First-principles data

W(110) (clean surface), tetrakis(dimethylamido)molybdenum adsorbed on a full inhibitor layer of aniline (bound by aniline → C6H6N* + ½ H2; 2.0 per nm²), 1.48 nm² periodic slab, gas held at 10 Pa
functional: transition-state theory on optB88-vdW//r²SCAN+rVV10
remark: not checked against measurements; with estimated vibrations
log10 of the equilibrium fractional coverage by the intact molecule, ignoring reactions (250 °C): -5.3

amorphous HfO₂ with 6.7 OH per 100 Å² of surface, (3-aminopropyl)triethoxysilane adsorbed, 1.19 nm² periodic slab, gas held at 10 Pa
functional: transition-state theory on rev-vdW-DF2//r²SCAN+rVV10
remark: not checked against measurements; one patch of a glass that a learned potential made
log10 of the equilibrium fractional coverage by the intact molecule, ignoring reactions (250 °C): -1.1

Mo(110) (clean surface), MoOF4 adsorbed on a full inhibitor layer of bis(dimethylamino)dimethylsilane (bound by SiMe2(NMe2)2 → SiC6H17N2* + ½ H2; 2.0 per nm²), 1.54 nm² periodic slab, gas held at 10 Pa
functional: transition-state theory on rev-vdW-DF2//r²SCAN+rVV10
remark: not checked against measurements; its electronic state is in doubt; the inhibitors move aside, over an unknown barrier; with estimated vibrations
log10 of the equilibrium fractional coverage by the intact molecule, ignoring reactions (400 °C): 0.0

Cu(111) (clean surface), tetrakis(dimethylamido)hafnium adsorbed on a full inhibitor layer of (dimethylamino)dimethyl(octyl)silane (bound by SiMe2(nOct)(NMe2) → SiC12H28N* + ½ H2; 1.3 per nm²), less one molecule per cell,, 1.48 nm² periodic slab, gas held at 10 Pa
functional: transition-state theory on rev-vdW-DF2//r²SCAN+rVV10
remark: not checked against measurements; with estimated vibrations
log10 of the equilibrium fractional coverage by the intact molecule, ignoring reactions (250 °C): -7.7